Computed values

Calculations on a random solid solution of Sr2.7Ba0.3V2O8 [No. 166] with DFT-r2SCAN (remark: The cell didn't keep the structure that is given, since the atoms of one kind of site moved 0.20 Å together, so its values are those of a distorted form) yield a V/N of 14.3 Å3/atom. With r²SCAN+rVV10, we obtain for a random solid solution of Mo(S0.9395Te0.0605)2 [No. 160] a V/N of 18.6 Å3/atom. Calculations on a random solid solution of Pd0.75Rh0.25Si [No. 62] with DFT-r2SCAN yield a V/N of 14.5 Å3/atom. Calculations on As2Se2S [No. 12] with r²SCAN+rVV10 yield a V/N of 23.7 Å3/atom.